Ba3Si2GeO9 (R-3m, No. 166) by PBEsol (remark: doubtful: the cell and its end members may not have kept one structure) => energy relative to the composition-weighted average of BaSiO3 and BaGeO3 in their R-3m forms 32.98 meV/atom
Zr3GeO8 (I-42m, No. 121), Er on the Zr site (ErZr) (4-fold site), 1/12 substitution by AM05+U (remark: doubtful) => total spin magnetic moment of the cell 2.143 μB, largest atomic spin magnetic moment 2.960 μB
Sr2MgPd4Si3 (P-4m2) by r²SCAN => a-axis lattice constant 4.332 Å, c-axis lattice parameter 10.20 Å
indium copper aluminum germanide In3CuAl3Ge2 (P-62m, No. 189) by r2SCAN+SOC => electronic density of states near the Fermi level (within about 0.4 eV) 0.366 states/eV per atom
Ta-Mn-Al compound Ta6MnAl6 (R-3m, No. 166), vanadium on the Ta site (14-fold site), 1/24 substitution by r²SCAN (remark: not the ground state) => energy of substitution 0.13 eV
Hf4NO (P-1, No. 2), neutral B at an interstitial site (B(i)), 36-atom supercell, elemental reference states by HSE06 (remark: doubtful: it includes the strain energy of another functional's geometry) => formation energy -0.30 eV
In2Ga3As3Sb2 (Imm2), (100) surface, 8.5 Å film by r²SCAN => mean nearest-neighbour (NN) spacing 2.523 Å, separation of the film's two opposite outermost atomic planes 7.211 Å, minimum distance between any two atoms 2.425 Å
Pd-Cu-Al compound Pd6CuAl2 (Fmmm, No. 69) by LDA (remark: doubtful: it includes the strain energy of another functional's geometry) => E_f -0.61 eV atom⁻¹